Calculated properties

Compound & Symmetry & Method & Remark & Enthalpy of formation [eV per atom] \\
\hline
Hf$_3$Zn$_3$N & Fd$\bar{3}$m & SevenNet-0 (machine-learned potential) & - & -0.75 \\
ordered Cd$_{0.125}$Hg$_{0.375}$Mg$_{0.5}$S$_{0.25}$Se$_{0.75}$ & Cm & WC & doubtful: it includes the strain energy of another functional's geometry & -0.82 \\
Hf$_4$Zn$_2$In$_5$ & P2/m & HSE06 hybrid DFT & - & -0.24 \\
Mg$_5$BeNiO$_8$ & Immm & r2SCAN meta-GGA & - & -2.48 \\